Simulation summary

1. initially bare Si(100), with buckled dimers (p(2×2)), then modified (added Br: 6.8 per nm²), recoil ejection of SiBr from the surface, kick along the outward normal to the group SiBr as a whole, which has 3 Si-Si bonds to the surface and whose Si lies 2.10 Å below the highest atom, 1.18 nm² cell at 0 K, one trajectory after a recoil of 16.57 eV: r²SCAN molecular dynamics upward displacement of the SiBr after 81.56 fs 3.58 angstrom, upward displacement of the SiBr after 95.44 fs 4.08 angstrom, upward displacement of the SiBr after 107.73 fs 4.50 angstrom, upward displacement of the SiBr after 122.6 fs 5.02 angstrom